Computed values

r2SCAN gives the 12 O atoms (those within 4 Å of the defect) at an O vacancy (charge 0; the missing O was bonded to 1 In, 1 Ga and 2 Zn; nearest metals Ga at 1.7 Å, Zn at 2.0 Å, In at 2.4 Å, Zn at 2.5 Å and Ga at 3.2 Å) in non-crystalline In–Ga–Zn oxide with [In]:[Ga]:[Zn] = 3:2:1 (remark: not checked against measurements; a learned potential made the glass) a mean O 1s binding energy shift in the initial-state approximation, relative to the same atoms without the defect of 0.02 eV.

PBEsol predicts that randomly distributed N interstitials in Nb (space group Im-3m) (c = 6.0/100 per lattice site) has a Fermi-level DOS per atom of 1.1 states/(eV atom).

HSE06-D3(BJ)//r2SCAN+rVV10 gives the ligand transfer F* + SOCl2 → Cl* + SOFCl, which hands Cl to a top Ga atom (originally bonded to 3 F and 2 O) on fluorinated β-Ga2O3(010) with 11.6 F/nm² (simulation cell with a 1.37 nm² cross-section parallel to the surface) (remark: not checked against measurements; the surface is metastable, as it has a lower form) an energy of adsorption before the reaction step (negative if bound) of -1.09 eV, an energy of reaction between the separated reactants and the separated products of -0.40 eV, a final-state energy before desorption, relative to the separated reactants of -0.85 eV, a desorption energy of the gaseous reaction product of 0.44 eV and a reaction energy from the separated reactants to the separated products, in the surface's lowest form found of -0.55 eV.

HSE06 (relaxed in HSE06) gives the O-site F dopant in amorphous InGaZnO (In/Ga/Zn = 1/4/1) (O site, d(O–Ga) = 1.82, 2.03, 2.18 Å and d(O–In) = 2.34 Å in the defect-free cell) (remark: a learned potential made the glass; not checked against measurements; one site in one model) an energy of reaction of ½F2 with the oxygen vacancy of charge 0 to give a filled site of charge +1 (Fermi level at the bottom of the conduction band, negative if energetically favourable) of -4.07 eV and an energy of reaction of ½F2 with the oxygen vacancy of charge +2 to give a filled site of charge +1 (Fermi level at the bottom of the conduction band, negative if energetically favourable) of -4.74 eV.

r2SCAN ΔSCF on r2SCAN+rVV10 geometries gives a surface Ga atom (bonded to 3 As, and to O of the adsorbate; 2.6 Å below the adsorbate-free surface's top heavy atom) beside intact adsorbed O2 on pristine In0.5Ga0.5As(110) (at a coverage of 0.69/nm²) (remark: its lab check passed, but had no case like this; the alloy is an ordered stand-in; its calibration, in a metal, may not carry over; a bond of the surface opens) an EB(Ga 2p3/2) (adsorbate-free surface E_vac = 0, calibrated to one experimental line) of 1121.91 eV.

r2SCAN+rVV10 on rescaled rev-vdW-DF2 geometries gives one Ir dopant at a first-layer Ru lattice site of the Ru(10-11) slab (remark: the same calculation in rev-vdW-DF2 missed its lab check on pure metals) an Ir-for-Ru substitution energy vs. solid iridium and ruthenium of -0.43 eV and an energy of segregation from the corresponding site 4.4 Å deep to this site (negative if favorable) of -0.19 eV.

r2SCAN predicts that H_i defect in amorphous In-Nb oxide, cation ratio In:Nb = 5:1 (-1 charge state, OH with O bonded to In×2 (2.13/2.17 Å), d(H···O) = 1.86 Å to the next O) (remark: a learned potential made the glass; this method's wavenumbers just missed their lab check) has an ω(O-H), harmonic stretch of 3485 cm-1, a d_O-H of 0.975 Å and a H Bader charge of 0.58 e.

BEEF-vdW on rev-vdW-DF2 geometries predicts that an ordered monolayer of the thiol C6H6S (R-SH → RS* + ½ H2, R = phenyl) on bare Pd(111) (4.36 molecules per nm², 2 per cell) (remark: not checked against measurements; r2SCAN+rVV10's magnetism here may be an artefact) has an energy of reaction per attached molecule starting from the unfunctionalised substrate and the gas (negative if downhill) of -1.06 eV and a WF of the uncoated surface of 5.47 eV.

LAK on r2SCAN geometries gives an O atom (bonded to 2 In and 1 Ga; 3.71 Å from the defect) at an O vacancy (charge 0; the missing O was bonded to 1 In, 1 Ga and 2 Zn; nearest metals Ga at 1.5 Å, Zn at 1.7 Å, Zn at 2.1 Å, In at 2.4 Å and Zn at 3.4 Å) in amorphous In-Ga-Zn oxide (In:Ga:Zn = 4:2:3) (remark: such values missed their lab check; a learned potential made the glass) a ¹⁷O quadrupolar coupling constant C_Q of -3.46 MHz.

HSE06 ΔSCF on r2SCAN+rVV10 geometries gives a Ga atom (in C4H10Ga; bonded to 2 C, and to 2 Ge of the surface) of reacted GaEt3 (split into C4H10Ga (on Ge) and C2H5 (on Ge)) on bare Ge(100), with buckled dimers (p(2×2)) (coverage 0.78 per nm²) (remark: not checked against measurements; other products may be lower) a Ga 2p3/2 core-level shift (CLS) vs. gas-phase TEGa Ga bonded to 3 C of -1.83 eV.

r2SCAN gives an O atom (bonded to 1 In and 2 Ga; 2.77 Å from the defect) at an O vacancy holding one H (charge -1; as H on metal; the missing O was bonded to 3 Ga; nearest metals Ga at 1.8 Å, Ga at 1.8 Å, Ga at 2.0 Å, Ga at 3.3 Å and Ga at 3.6 Å) in amorphous In-Ga oxide (In:Ga = 1:5) (remark: such values missed their lab check; a learned potential made the glass; metals trap two of the electrons, and in HSE06 such forms are almost never as stable as charge +1) a ¹⁷O quadrupolar coupling constant C_Q of 6.28 MHz and a quadrupolar asymmetry of 0.70.

ωB97M-V/C-PCM//B3LYP-D4 predicts that aqueous H2O2/HCl oxidation of the edge SiF2-Si bond on an H-terminated Si10 cage representing Si(100) (3 more explicit waters, c(etchant) = 1 mol/L, etchant preassembled, oxidation in multiple steps) (remark: this method missed its lab check) has a ΔGRC relative to isolated reactants (T = 25 °C) of 31.9 kJ mol⁻¹, a relative Gibbs energy of the intermediate adduct (25 °C, separated reactants taken as zero) of 79.1 kJ mol⁻¹, a Gibbs energy of the second transition state relative to the separated reactants (2 Si-O bonds form, Si-Si breaks, O-O breaks and H transfer, 25 °C) of 89.0 kJ/mol and a Gibbs free energy of the product complex relative to the separated reactants at 25 °C of -501.1 kJ mol⁻¹.